Calculated properties

* Pd6Pt5Cu in Cmmm: r²SCAN interband ε2 (0.5 eV) 173, interband ε2 (0.75 eV) 83, interband ε2 (1 eV) 53, interband ε2 (1.25 eV) 40, interband ε2 (1.5 eV) 31, interband ε2 (2 eV) 19